PBEsol run on orthorhombic Mo3Ru2Cu3 in Amm2, No. 38 finished: near-Fermi-level density of states (DOS, window half-width ≈ 0.2 eV) = 0.843 states/eV per atom, isotropic shear modulus μ (Hill approximation) = 55.55 GPa, Hill-averaged Young's modulus = 154.7 GPa, ν (Hill average) = 0.393, longitudinal wave speed c_L in a polycrystal = 5.491 km s⁻¹, v_t (polycrystal) = 2.309 km s⁻¹
r²SCAN+SOC run on WRh in Pmma, +2.4% biaxial strain in the (010) plane finished: near-Fermi-level density of states (DOS, window half-width ≈ 0.2 eV) = 0.756 states/eV per atom, Fermi-surface average of v_F = 4.930 10⁵ m/s, ΔE vs. the undeformed cell = 33.77 meV/atom, mean in-plane stress (negative in compression) = 14.76 GPa
PBEsol run on orthorhombic CoNi3Cu2Sn2 in Fmmm, No. 69, at a pressure of 3 GPa finished: near-Fermi-level density of states (DOS, window half-width ≈ 0.2 eV) = 0.437 states/eV per atom
r²SCAN+SOC run on orthorhombic HfTi2O in Cmmm, No. 65 finished: near-Fermi-level density of states (DOS, window half-width ≈ 0.2 eV) = 0.472 states/eV per atom
SOGGA11 run on tetragonal In4AuCu in I422, No. 97 finished: near-Fermi-level density of states (DOS, window half-width ≈ 0.2 eV) = 0.398 states/eV per atom
LDA run on trigonal Ga3NAs2 in P3m1, No. 156 finished: near-Fermi-level density of states (DOS, window half-width ≈ 0.2 eV) = 0.101 states/eV per atom
rev-vdW-DF2 run on YAsTe in P4/nmm finished: near-Fermi-level density of states (DOS, window half-width ≈ 0.2 eV) = 0.352 states/eV per atom
AM05 run on cubic CrAu3 in Pm-3m, No. 221 finished: near-Fermi-level density of states (DOS, window half-width ≈ 0.2 eV) = 0.487 states/eV per atom, Fermi-surface average of v_F = 4.805 10⁵ m/s, spin polarisation near the Fermi level = 3.61 %, isotropic shear modulus μ (Hill approximation) = 26.15 GPa, Hill-averaged Young's modulus = 74.27 GPa, elastic constant C11 = 172.9 GPa
PBEsol run on orthorhombic V2NbMoSi4 in Pmm2, No. 25 finished: near-Fermi-level density of states (DOS, window half-width ≈ 0.2 eV) = 0.611 states/eV per atom, isotropic shear modulus μ (Hill approximation) = 56.18 GPa, Hill-averaged Young's modulus = 152.9 GPa, ν (Hill average) = 0.361, longitudinal wave speed c_L in a polycrystal = 6.567 km s⁻¹, v_t (polycrystal) = 3.062 km s⁻¹
PBEsol run on tetragonal YMn2Pb2 in I4/mmm, No. 139 (remark: not the ground state) finished: near-Fermi-level density of states (DOS, window half-width ≈ 0.2 eV) = 0.792 states/eV per atom, spin polarisation near the Fermi level = -7.77 %, isotropic shear modulus μ (Hill approximation) = 22.28 GPa, Hill-averaged Young's modulus = 60.45 GPa, elastic constant C11 = 77.02 GPa, elastic constant C12 = 65.84 GPa
r²SCAN+rVV10 run on tetragonal Ti2WNi in P4/mmm, No. 123 finished: near-Fermi-level density of states (DOS, window half-width ≈ 0.2 eV) = 0.849 states/eV per atom, Fermi-surface average of v_F = 3.555 10⁵ m/s
PBEsol run on YSc3Pd4 in P4/mmm finished: near-Fermi-level density of states (DOS, window half-width ≈ 0.2 eV) = 0.691 states/eV per atom